formula & space group & case & functional & remark & result \\
\hline
ordered In$_{0.5}$Al$_{0.5}$N & P3m1 & +1.5% biaxial strain parallel to (0001) & PBE & - & hole effective mass m$_{h}$* harmonically averaged over directions 0.389 m_0; total energy per atom referenced to zero strain 5.468 meV atom⁻¹; ⟨σ$_{∥}$⟩ (tension positive) 4.294 GPa \\
TaNbB2 & Pm & - & PBEsol & - & density of states N(E) averaged over approximately E$_{F}$ ± 0.4 eV 0.218 states/eV per atom \\
CdI2-type PtO$_{2}$ & - & +2.4% biaxial strain parallel to (0001) & PET-MAD-S 1.6+D3(BJ) (machine-learned potential) & - & total energy per atom referenced to zero strain 17.80 meV atom⁻¹; ⟨σ$_{∥}$⟩ (tension positive) 10.47 GPa \\
ordered In$_{0.6}$Ga$_{0.4}$P$_{0.4}$As$_{0.6}$ & R3m & +1% biaxial strain parallel to (0001) & SevenNet-0 (machine-learned potential) & - & total energy per atom referenced to zero strain 1.526 meV atom⁻¹; ⟨σ$_{∥}$⟩ (tension positive) 0.932 GPa \\
ordered Sn$_{0.5}$Ge$_{0.5}$S$_{2}$ & P2/m & - & LDA & - & theoretical E$_{g}$^dir 0.851 eV \\
SbNbS$_{4}$ & P-6m2 & - & rVV10 & - & mean atomic volume 21.8 Å3/atom \\
FeCo & R-3m & initialized in the CuPt-type phase & r²SCAN & doubtful: it includes the strain energy of another functional's geometry & structural energy difference relative to the R-3m form -12.59 meV atom⁻¹ \\
ordered CdTe$_{0.5}$Se$_{0.5}$ & P-4m2 & - & PBEsol+D3(BJ) & - & mean atomic volume 30.3 Å3/atom \\
ordered TiSnS$_{3.5}$Se$_{0.5}$ & P3m1 & - & PBE+D3(BJ) & - & unit cell dimension a 3.541 Å; lattice parameter c 23.17 Å; density ρ 4.202 g/cm^3 \\
Al3AsSb2 & I-4m2 & - & PET-MAD-S 1.6 (machine-learned potential) & - & lowest zone-center optical phonon frequency (negative if imaginary) 65.64 cm⁻¹ \\
tetragonal WO3 & P4/ncc & +1.2% biaxial strain in the (001) plane & WC & - & hole effective mass m$_{h}$* harmonically averaged over directions 2.518 m_0 \\
Be3P2 & Ia-3 & - & MACE-MPA-0 (machine-learned potential) & - & ΔH$_{f}$ -0.25 eV per atom \\
MoPdTe$_{4}$ & P-3m1 & pressure: 0.5 GPa & rev-vdW-DF2 & - & change in cell volume -1.043 % \\
InCsCl$_{2}$ & Cmcm & [100]–[001] shear strain: +4.5% & PBE & - & theoretical energy gap 1.94 eV \\
MoLa$_{2}$N$_{2}$O$_{2}$ & P-6m2 & pressure: 1.5 GPa & PBEsol & - & mean atomic volume 14.7 Å3/atom \\
SnSi$_{11}$ & Pmm2 & - & TASK & - & theoretical energy gap 0.63 eV \\